1. gaseous Rh(CH2CHCH2)(SiH2Cl)Cl(CO)2: ωB97X-D3(BJ) molecular dipole moment 3.68 D
2. CH₂CNH adsorbed on the Al/Cu-terminated (001) surface of η2-CuAl, indexed with b < c < a: rev-vdW-DF2 zero-point energy change on adsorption (ΔZPE) 0.1 eV, adsorbate net charge from Bader charge analysis -1.59 e, work function change upon adsorption at one adsorbate per 1.23 nm² -0.08 eV, highest-frequency harmonic mode of the adsorbate 3255 cm^-1
3. InSb-I, Ru interstitial defect (Ruᵢ), dopant-favourable growth limit, μ_Ru − μ_Ru(elemental) = -0.41 eV: r²SCAN+rVV10 with HSE06 band edges (remark: an unsure finite-size correction; a lower state may be missing; the guest may have taken a host atom's site; not checked against measurements) ΔEf(q = +2) with the Fermi energy at the VBM 2.57 eV
4. non-crystalline Al₂O₃ layer over a non-crystalline InGaZnO₄ underlayer, O vacancy with added S (charge 0; 0.3 Å into the amorphous Al2O3 from the interface; nearest its centre are S at 0.0 Å, Al at 2.2 Å and Al at 2.4 Å) in a stack: PBEsol on HSE06 geometries (remark: atoms' shifts narrowly missed their lab check; one small model of the interface; includes a wider rearrangement of the stack) defect-induced O 1s core-level binding energy shift (initial-state approximation, single atom at 2.9 Å from the defect centre, highest-valued of 3 groups there) 0.10 eV, initial-state contribution to the defect-induced O 1s binding-energy shift ΔEB of an individual atom 3.0 Å from the defect center (algebraically lower of 2 distinct shifts at that distance) -0.10 eV, defect-induced O 1s BE shift without final-state effects (one atom 3.0 Å from the defect center, higher signed value of the 2 site types there) 0.07 eV, initial-state contribution to the defect-induced O 1s binding-energy shift ΔEB of an individual atom 3.1 Å from the defect center (algebraically lower of 2 distinct shifts at that distance) -0.09 eV, defect-induced O 1s BE shift without final-state effects (one atom 3.1 Å from the defect center, higher signed value of the 2 site types there) -0.02 eV, initial-state shift in the 1s binding energy of one oxygen atom caused by the defect centered 3.2 Å away -0.34 eV
5. In–P bond cleavage in InCl₂(H₂O)-PH₂ (a cluster model of InP) by HF in aqueous solution, 3 additional explicit H₂O, etchant at 1 mol L⁻¹, path starting with binding of the new group at the metal center: ωB97M-V/SMD//B3LYP-D4 (remark: this method missed its lab check; includes the metal's uptake of water; the metal may hold too few waters) ΔE_TS1 for H transfer vs. separated reactants 4.5 kJ/mol, electronic energy of the first intermediate relative to the separated reactants (with the bond whole and no new group other than water on the metal) -55.7 kJ/mol
6. formation of 2 NH₂* from N₂H₄* on Ru(0001) at a precoverage of 5.9 C₂H₅ nm⁻², slab area 1.02 × 10⁻¹⁴ cm² per cell: rev-vdW-DF2 (remark: not checked against measurements) ΔE_rxn (species adsorbed separately) -1.45 eV
7. a-In-Ga-O (cation ratio In:Ga = 1:5), Ga atom (bonded to 4 O; 3.49 Å from the defect) at an O vacancy (charge 0; the missing O was bonded to 3 Ga; nearest metals Ga at 1.4 Å, Ga at 1.8 Å, Ga at 2.2 Å, Ga at 3.4 Å and Ga at 3.4 Å): DFT-r2SCAN (remark: such values missed their lab check; a learned potential made the glass) nuclear quadrupole coupling constant C_Q of ⁷¹Ga 19.7 MHz, asymmetry parameter η of the electric field gradient tensor 0.53
8. the gas-phase protolysis Ta(OH)2Br3 + H2O → Ta(OH)3Br2 + HBr: PBE0-D3(BJ)//ωB97X-D3(BJ) (remark: the same calculation in ωB97M-V missed its lab check on activation energies; a lower saddle may exist) 298 K enthalpy of the transition structure for elementary step 1 of 2 on the singlet PES relative to infinitely separated reactants -10.3 kJ/mol
9. alpha-cristobalite SiO₂ (101) surface carrying 4.9 × 10¹⁴ single silanols/cm², band of the C-H stretch of CH3 bonded to N (the higher in wavenumber of 2 such; 4 modes per cell) at the reacting site after the step O-SiMe3* + Sn(NMe2)4 → O-Sn(NMe2)3* + SiMe3(NMe2) (earlier: SiMe3(NMe2) binds at O-H and loses NMe2 as HNMe2), computational cell 1.6 nm² in area: r²SCAN+rVV10 (remark: such values missed their lab check in r2SCAN+rVV10; the product may have lower forms) lowest harmonic frequency in the band 2994 cm^-1, harmonic frequency ω of the band's highest-frequency mode 3060 cm^-1
10. wurtzite AlN (P63mc), Ga on Al's site next to a vacancy of N, charge -2, spin 1/2, about Cs symmetry, nucleus: Al with 4 N at 1.86 to 1.90 Å, 5.25 Å from the atom with the most spin, mean of 2 alike: DFT-HSE06 quadrupole coupling constant CQ(²⁷Al) -2.96 MHz, ηQ 0.71, Voronoi atomic spin population ρ 0.010 electrons, integrated s spin density inside the atomic PAW sphere 0.003 electrons, integrated p spin density inside the atomic PAW sphere 0.003 electrons, Nd↑ − Nd↓ in the atom's PAW sphere 0.001 electrons
11. clean Rh(111) surface after uptake of 4.0 Br atoms/nm², periodic surface cell, 0.75 nm² in area: r²SCAN+rVV10 (remark: r2SCAN+rVV10's magnetism here may be an artefact) initial-state mean Bader charge of the surface rhodium atoms that go on to bond 1 added Br -0.05 e, mean net atomic charge (Bader) after modification, surface Rh with 1 added Br neighbors 0.06 e, dbb(Rh–Rh), mean over intact back bonds, before modification, surface Rh bonded to 1 added Br 2.668 Å, mean d(Rh–Rh) of intact back bonds, post-modification, surface Rh with 1 added Br 2.672 Å
12. clean (111) surface of iridium, Si atom (in a molecule with no bond to the surface; bonded to 3 H and N) of intact adsorbed SiH3(NiPr2), coverage 0.98 × 10¹⁴ cm⁻²: r²SCAN ΔSCF on r²SCAN+rVV10 geometries (remark: not checked against measurements; at best metastable, as a reacted form is lower; the hole is probably overscreened in this small cell) vacuum-referenced Si 2p3/2 BE shift (adsorbate-free substrate's work function added) from the gas-phase SiH₃(NiPr₂) value for Si with bonds to 3 H and N -0.31 eV, final-state (screening) part of the Si 2p3/2 shift (relative to Si bonded to 3 H and N in gaseous SiH3(NiPr2), after adding the adsorbate-free surface's work function) -1.03 eV